Simulation summary

| Compound | Space group | System | Method | Result |
|---|---|---|---|---|
| Mg5ZnO6 | P2/m | -3.6% uniaxial deformation along [001] | SevenNet-l3i5 (machine-learned potential) | strain energy Es 10.16 meV per atom; axial stress under uniaxial loading (tensile positive) -9.205 GPa |
| Fe2Co4InAl | R-3m | biaxial ε∥ = +1.2%, (0001) plane | SevenNet-l3i5 (machine-learned potential) | strain energy Es 3.865 meV per atom; average in-plane stress (σxx + σyy)/2 (tensile > 0) 4.090 GPa |
| GaAlBAs3 | P3m1 | +1.6% biaxial strain in (0001), no Poisson relaxation | GGA-PBE | strain energy Es 5.497 meV per atom; average in-plane stress (σxx + σyy)/2 (tensile > 0) 2.610 GPa |
| GaAl3N4 | Pm | +3.6% uniaxial deformation along [100] | GGA-PBEsol | strain energy Es 13.06 meV per atom; axial stress under uniaxial loading (tensile positive) 11.04 GPa |
| Zn2SeTe | P3m1 | biaxial ε∥ = -1.5%, (11-20) plane | GGA-PBEsol | strain energy Es 4.075 meV per atom; average in-plane stress (σxx + σyy)/2 (tensile > 0) -1.558 GPa |
| Se5Te | C2 | biaxial ε∥ = -3%, (010) plane | PBE+D3(BJ) | strain energy Es 11.70 meV per atom; average in-plane stress (σxx + σyy)/2 (tensile > 0) -2.497 GPa |
| Co5Cu3 | Fmm2 | -0.5% biaxial strain in the (010) plane | MEAM (force field) | strain energy Es 0.564 meV per atom; average in-plane stress (σxx + σyy)/2 (tensile > 0) -1.586 GPa |
| W3MoSe8 | Pmm2 | ε = +3% along [010], all other strain components zero | PET-OMat-S+D3(BJ) (machine-learned potential) | strain energy Es 2.811 meV per atom; axial stress under uniaxial loading (tensile positive) 1.381 GPa |
| rhombohedral bismuth iron oxide | R3c | biaxial ε∥ = -1.2%, (0001) plane | SevenNet-0 (machine-learned potential) | strain energy Es 2.328 meV per atom; average in-plane stress (σxx + σyy)/2 (tensile > 0) -2.393 GPa |
| Nb4AsP3 | C2 | +2.25% biaxial strain in the (010) plane | GGA-PBE | strain energy Es 17.70 meV per atom; average in-plane stress (σxx + σyy)/2 (tensile > 0) 7.482 GPa |
| brownmillerite Sr2In2O5 | Ima2 | -3% uniaxial strain along [001] | SevenNet-l3i5 (machine-learned potential) | strain energy Es 5.489 meV per atom; axial stress under uniaxial loading (tensile positive) -3.562 GPa |
| defect chalcopyrite mercury selenogallate | - | biaxial ε∥ = -2%, (001) plane | PET-MAD-S 1.6 (machine-learned potential) | strain energy Es 3.059 meV per atom; average in-plane stress (σxx + σyy)/2 (tensile > 0) -0.960 GPa |